Calculated properties

## Sc2ZnGa (space group No. 225)
PBE results
density: 4.97 g/cm³
energy above competing phases: -21 meV/atom
cohesive energy: 3.51 eV/atom
states at Fermi level: 0.74 per eV per atom

## RhSi5C4 (space group No. 115)
PBE results
calculated band gap: 0.00 eV

## goethite (FeO(OH))
r2SCAN+rVV10 results
formation energy: -1.48 eV/atom
experiment: formation enthalpy = -559.3 kJ/mol (goethite (α), 298 K)

## EuPt2Cd2 (space group No. 139)
r²SCAN results
largest atomic moment: 6.77 μB
magnetisation: 0.74 T
size of the spin polarisation at Fermi level: 45 %
lead of parallel spins over the best other order: 2 meV per magnetic atom